According to DFT (r2SCAN), a (013)-oriented surface of Y4SrO6 (No. 63) has a work function φ of 3.2 eV. At the DFT (r2SCAN) level, a (013)-oriented surface of Mn4GeP (No. 62) shows a work function φ of 4.0 eV. According to DFT (r2SCAN), a (100)-oriented surface of IrTi3O (No. 62) has a work function φ of 3.0 eV. According to DFT (r2SCAN), a (109)-oriented surface of AgPd2Zr6 (No. 139) has a work function φ of 3.9 eV. At the r2SCAN+rVV10 level, a (11-28)-oriented surface of RhEr2As2 (No. 194) shows a work function φ of 4.1 eV. At the DFT (r2SCAN) level, the (100) surface of NaReO3 (P21/m) shows a work function φ of 1.6 eV. At the DFT (r2SCAN) level, a (120)-oriented surface of MoNaO3 (No. 62) shows a work function φ of 4.0 eV. According to r2SCAN+rVV10, the (110) surface of MgNi3B (Pm-3m) has a work function φ of 4.5 eV. According to DFT (r2SCAN), a (331)-oriented surface of L21 InAg2Sc has a work function φ of 3.8 eV. At the DFT (r2SCAN) level, a (10-1)-oriented surface of Hf6C5 (No. 12) shows a work function φ of 3.5 eV. At the DFT (r2SCAN) level, the (100) surface of Ni4TlPb4Bi8 (P21) (no spin) shows a work function φ of 3.8 eV. According to DFT (r2SCAN), the (10-10) surface of WPN (P63mc) has a work function φ of 4.6 eV. According to DFT (r2SCAN), a (112)-oriented surface of NiCa2Si3 (No. 70) (no spin) has a work function φ of 3.8 eV. At the DFT (r2SCAN) level, a (112)-oriented surface of GaZnRu2Sc4 (No. 123) shows a work function φ of 3.8 eV. According to DFT (r2SCAN), a (11-20)-oriented surface of Al6IrRu2Li3 (No. 164) has a work function φ of 4.3 eV. At the DFT (r2SCAN) level, a (010)-oriented surface of Ir2PtPdNi4O16 (No. 35) shows a work function φ of 7.1 eV. According to DFT (r2SCAN), a (101)-oriented surface of Mo8Al3N16 (No. 10) has a work function φ of 5.9 eV. According to DFT (r2SCAN), a (11-21)-oriented surface of Pd5Ba (No. 191) has a work function φ of 3.9 eV. At the DFT (r2SCAN) level, a (0001)-oriented surface of PbTi3C2 (No. 194) shows a work function φ of 4.6 eV. According to DFT (r2SCAN), the (10-17) surface of Sc2Co3Ga (R-3m) has a work function φ of 3.6 eV. At the DFT (r2SCAN) level, a (111)-oriented surface of GaAgY2 (No. 225) shows a work function φ of 3.1 eV. At the DFT (r2SCAN) level, a (103)-oriented surface of CoTi2 (No. 139) shows a work function φ of 4.1 eV. At the DFT (r2SCAN) level, a (100)-oriented surface of Pt2RhNi (No. 123) shows a work function φ of 4.8 eV. At the r2SCAN+D4 level, a (001)-oriented surface of TaS5 (No. 11) shows a work function φ of 4.9 eV. According to DFT (r2SCAN), a (213)-oriented surface of AlCuPd2 (No. 139) has a work function φ of 4.6 eV. According to DFT (r2SCAN), a (103)-oriented surface of Th2BiO2 (No. 139) has a work function φ of 2.9 eV. At the r2SCAN+rVV10 level, a (010)-oriented surface of CoAgTe4 (No. 14) shows a work function φ of 4.9 eV. At the r2SCAN+rVV10 level, a (010)-oriented surface of PtGeTe (No. 29) shows a work function φ of 5.1 eV. At the DFT (r2SCAN) level, a (0001)-oriented surface of Au4Pt2Ti12C9 (No. 166) shows a work function φ of 5.0 eV. According to DFT-PBEsol, the (11-22) surface of Sc3Ti2Ge3 (P63/mcm) has a work function φ of 3.7 eV. According to r2SCAN+rVV10, a (010)-oriented surface of HfAgCsTe3 (No. 63) has a work function φ of 1.9 eV. According to DFT (r2SCAN), a (10-12)-oriented surface of θ-Ni2Si (No. 194) (no spin) has a work function φ of 5.0 eV. When Ni2Si (Pnma) is measured, the work function is 4.94 eV.